Calculations on CuGa2PS2 (space group I-4m2) (+1.5% uniaxial strain parallel to [001]) with revTPSS yield an electron band mass of 0.14 m_0.

Calculations on K4CuAgSbBi (space group Cm) (+0.5% uniaxial strain along [001]) with DFT-r2SCAN yield an electron band mass of 0.33 m_0.

Calculations on ZnMg5Se4Te2 (space group P3m1) with PBEsol+D3 yield an electron band mass of 0.18 m_0.

Calculations on InGa5P2As4 (space group P3m1) with DFT-r2SCAN yield an electron band mass of 0.18 m_0.